Simulation summary

Formula	Symmetry	System	Theory	Remark	Result
hafnon (hafnium orthosilicate)	-	O vacancy defect (Vac(O)), total magnetic moment 0 μB for q = +2 and 1 μB for q = +1	HISS	one charge is never the lowest (negative U); such values missed their lab check	vertical emission energy for radiative electron capture at charge state +2 1.65 eV; vertical absorption energy for exciting an electron from the defect at charge +1 to the conduction band 6.74 eV; E_em for hole capture at q = +1 (vertical, if radiative) 1.46 eV; optical ionization energy (vertical) for hole detrapping from charge +2 6.56 eV
HfO2	Pca21	Ti on Hf's site, net spin 2 μB at charge +2 and 1 μB at charge +1	HISS	the same atoms are lower as another defect; such values missed their lab check	vertical emission energy for radiative electron capture at charge state +2 4.56 eV; optical ionization energy (vertical) for hole detrapping from charge +2 2.40 eV
4H-carborundum	#186	vacancy–B defect pair (Vac(Si)–B(Si)), both defect sites at hexagonal (h) Si positions, net magnetization 1 μB in charge state 0 and 0 μB in charge state -1	HISS	the same atoms are lower as another defect; may be a broken-symmetry spin state; the spin is unsure; such values missed their lab check	vertical emission energy for radiative electron capture at charge state 0 1.58 eV; vertical absorption energy for exciting an electron from the defect at charge -1 to the conduction band 3.04 eV; E_em for hole capture at q = -1 (vertical, if radiative) 0.64 eV; optical ionization energy (vertical) for hole detrapping from charge 0 2.10 eV
monoclinic hafnium zirconate	#7	Pt substituting for Hf (Pt(Hf)), M_tot = 0 μ_B at q = -2, M_tot = 1 μ_B at q = -3, metastable state at q = -2	DD-r2SCAN	it has rearranged away from the named sites; one charge is never the lowest (negative U); the host also self-traps holes; such values missed their lab check	E_em for hole capture at q = -3 (vertical, if radiative) 2.60 eV; optical ionization energy (vertical) for hole detrapping from charge -2 6.20 eV